First-principles data

SevenNet-0 (machine-learned potential) gives InAl₃P₃Sb (space group P3m1) a shear modulus (Hill average) of 25.73 GPa, a Young's modulus (Hill average) of 68.17 GPa, an elastic constant C11 of 100.6 GPa, an elastic constant C12 of 46.92 GPa, an elastic constant C13 of 43.05 GPa and an elastic constant C33 of 116.3 GPa.